First-principles data

* TaMnGe (space group Pnma): r2SCAN magnitude of ms(Ta) with SOC 0.21 μB, magnitude of ms(Mn) with SOC 2.49 μB, total spin mag. moment incl. SO coupling 2.16 μB per formula unit